Calculated properties

Crystal	Space group	System	Theory	Remark	Energy of formation [eV]
rhombohedral Sn$_{4}$As$_{3}$ (tin arsenide)	R$\bar{3}$m	neutral $\mathrm{V_{As}}$ (site 1 of 2), supercell of 28 atoms, under tin-rich conditions	PBEsol	-	0.97
trigonal Ge$_{7}$C	P3m1	neutral $\mathrm{C_{Ge}}$ (site 3 of 7), supercell of 32 atoms, under carbon-rich conditions	r²SCAN	-	2.37
orthorhombic ordered SnS$_{1.5}$Se$_{0.5}$	Ima2	neutral $\mathrm{Se_{i}}$, 24-atom cell, chemical potentials of the pure elements	SCAN	doubtful: it includes the strain energy of another functional's geometry	1.33
tetragonal BaWO$_{4}$	-	neutral $\mathrm{V_{Ba}}$, 24-atom cell, chemical potentials of the pure elements	PBE	doubtful	10.81
rhombohedral Sc$_{2}$O$_{3}$ (scandium oxide)	R$\bar{3}$c	neutral $\mathrm{V_{O}}$, supercell of 40 atoms, under oxygen-rich conditions	LDA	doubtful: it includes the strain energy of another functional's geometry	7.22
InGa5P5Sb	P3m1	neutral P-on-Ga antisite (site 4 of 5), 36-atom cell, from the pure elements	LDA	doubtful	2.39
alpha-TiCl3	R-3	neutral Ti vacancy, 32-atom cell, Ti-rich	PET-OMat-S (machine-learned potential)	doubtful: it includes the strain energy of another functional's geometry	2.64
2H-SiC	P63mc	neutral Si-on-C antisite, 48-atom cell, Si-rich	vdW-DF-C09	doubtful: it includes the strain energy of another functional's geometry	3.88
hexagonal ordered W$_{0.5}$Mo$_{0.5}$S$_{2}$	P$\bar{6}$m2	neutral $\mathrm{V_{Mo}}$, 24-atom cell, chemical potentials of the pure elements	rVV10	doubtful: it includes the strain energy of another functional's geometry	6.09
hexagonal ZrN (zirconium nitride)	P6$_{3}$/mmc	neutral $\mathrm{V_{Zr}}$, biaxially strained by +1.5% in the (0001) plane, supercell of 36 atoms, zirconium-rich	PBEsol	-	4.77
trigonal Cu$_{2}$InGaO$_{4}$ (copper indium gallium oxide)	P$\bar{3}$m1	neutral $\mathrm{Li_{i}}$, 32-atom cell, chemical potentials of the pure elements	PBE	-	-0.11
Al4TeSeS2	P3m1	neutral S-on-Te antisite, 72-atom cell, from the pure elements	rVV10	-	-1.87
monoclinic SnSi$_{5}$C$_{6}$	C2	neutral $\mathrm{Si_{C}}$ (site 3 of 3), 36-atom cell, chemical potentials of the pure elements	PBEsol	-	3.05
rhombohedral B$_{4}$C	-	neutral $\mathrm{V_{B}}$ (next to 5 B and 1 C), supercell of 60 atoms, under carbon-rich conditions	PBEsol	-	4.58
tetragonal ordered Hf$_{0.5}$Zr$_{0.5}$O$_{2}$	P$\bar{4}$m2	neutral $\mathrm{V_{Zr}}$, 24-atom cell, chemical potentials of the pure elements	r2SCAN+rVV10	doubtful: it includes the strain energy of another functional's geometry	17.16
trigonal ordered WS$_{0.25}$Se$_{1.75}$	P3m1	neutral $\mathrm{V_{Se}}$ (site 3 of 7), 36-atom cell, chemical potentials of the pure elements	optB88-vdW	doubtful: it includes the strain energy of another functional's geometry	2.62
rock salt AgCl	-	neutral $\mathrm{V_{Ag}}$, supercell of 32 atoms, under silver-rich conditions	LDA	-	0.06
rhombohedral ScGaAl$_{2}$O$_{6}$ (scandium gallium aluminum oxide)	R3	neutral $\mathrm{V_{O}}$ (site 2 of 2), 40-atom cell, chemical potentials of the pure elements	PBEsol	-	6.41
cubic TaRuSb (tantalum ruthenium antimonide)	F$\bar{4}$3m	neutral $\mathrm{Sb_{Ru}}$, 24-atom cell, chemical potentials of the pure elements	r²SCAN	-	8.25
LiGeNbO5	Pnma	neutral O vacancy (site 1 of 4), 32-atom cell, from the pure elements	PBEsol	doubtful: it includes the strain energy of another functional's geometry	3.46
rhombohedral ordered Sn$_{0.2}$Si$_{0.8}$C	R3m	neutral $\mathrm{H_{i}}$, 40-atom cell, chemical potentials of the pure elements	PBE	doubtful: it includes the strain energy of another functional's geometry	2.03
Zn3S2Se	P3m1	neutral S-on-Zn antisite (site 5 of 6), 36-atom cell, from the pure elements	SevenNet-0 (machine-learned potential)	-	2.98
trigonal Zr$_{2}$WMoS$_{8}$ (zirconium tungsten molybdenum sulfide)	P3m1	neutral $\mathrm{V_{S}}$ (site 4 of 8), 36-atom cell, chemical potentials of the pure elements	LDA	doubtful: it includes the strain energy of another functional's geometry	4.49
orthorhombic CsB$_{3}$C$_{5}$	Amm2	neutral $\mathrm{Cs_{i}}$, 36-atom cell, chemical potentials of the pure elements	SevenNet-0 (machine-learned potential)	doubtful: it relaxed to a cell whose proportions differ from the given one's by over 8%	-0.70
rhombohedral Rh$_{5}$PtB$_{6}$ (rhodium platinum boride)	R32	neutral $\mathrm{V_{Rh}}$ (site 1 of 2), 24-atom cell, chemical potentials of the pure elements	PET-MAD-S 1.6 (machine-learned potential)	-	2.50
Si	-	neutral $\mathrm{O_{i}}$, 54-atom cell, chemical potentials of the pure elements	SevenNet-l3i5 (machine-learned potential)	-	-1.84
MgCdZn2O4	P3m1	neutral Mg-on-Zn antisite (site 2 of 2), 32-atom cell, from the pure elements	AM05	doubtful: it includes the strain energy of another functional's geometry	-2.42
tetragonal HfSiTe	P4/nmm	neutral $\mathrm{V_{Hf}}$, 24-atom cell, chemical potentials of the pure elements	LDA	doubtful: it includes the strain energy of another functional's geometry	4.52
Li3InGa	R3m	neutral In-on-Ga antisite, 35-atom cell, from the pure elements	PBEsol	-	-0.02
β-cristobalite SiO$_{2}$	I$\bar{4}$2d	neutral $\mathrm{V_{O}}$, supercell of 24 atoms, under oxygen-rich conditions	r²SCAN	doubtful	5.53
tetragonal CuRh$_{2}$Se$_{4}$ (copper rhodium selenide)	I4$_{1}$/amd	neutral $\mathrm{Cu_{Rh}}$, 28-atom cell, chemical potentials of the pure elements	r²SCAN	doubtful: it includes the strain energy of another functional's geometry	1.47
InSb	Cmcm	neutral Sb vacancy (next to 6 In), 24-atom cell, Sb-rich	PET-OMat-S (machine-learned potential)	-	0.58